Calculated properties

We ran r²SCAN+U on Cu10SrO6 in Pnna and found that its shear modulus is 11 GPa and its Young's modulus is 30 GPa.
When K6XeO8 in P-1 is calculated with r²SCAN, the shear modulus is 18 GPa and the Young's modulus is 46 GPa.
When TiCoCs4O6 in Amm2 is calculated with r²SCAN+U, the shear modulus is 13 GPa and the Young's modulus is 36 GPa.
We ran r²SCAN+rVV10 on As2TeSe2 in C2/m and found that its shear modulus is 18 GPa and its Young's modulus is 45 GPa.
When SnGeSi4 in R-3m is calculated with r²SCAN, the shear modulus is 55 GPa and the Young's modulus is 133 GPa.
We ran r²SCAN on Sc3LuLi4C2O4 in R3m and found that its shear modulus is 104 GPa and its Young's modulus is 248 GPa.
We ran r²SCAN+rVV10 on AlCdSbTe in R3m and found that its shear modulus is 22 GPa and its Young's modulus is 58 GPa.
We ran GGA-PBEsol on Zr2Ge in I4/mmm and found that its shear modulus is 64 GPa and its Young's modulus is 165 GPa.
We ran r²SCAN on Rh3Fe2Mn in P-3m1 and found that its shear modulus is 109 GPa and its Young's modulus is 277 GPa.
We ran r²SCAN on Ba3SiO in P6_3/m and found that its shear modulus is 15 GPa and its Young's modulus is 39 GPa.
We ran r²SCAN on Pt5InAs in P4/mmm and found that its shear modulus is 64 GPa and its Young's modulus is 175 GPa.
We ran r²SCAN on BaS8 in C2 and found that its shear modulus is 6.2 GPa and its Young's modulus is 16.2 GPa.